Simulation summary

When a pair made of Li replacing Ga and Li replacing Ga in beta-gallium(III) oxide (space group C2/m) (charge 0, on the Ga site with 4 O at 1.84 to 1.87 Å, atom: Li with 4 O at 1.85 to 2.05 Å, part of the defect) is calculated with PBEsol ΔSCF on r2SCAN geometries (remark: such values missed their lab check, which had only other elements), the core-level Li 1s binding-energy shift (relative to Li on Ga's site at charge -2) is 1.24 eV.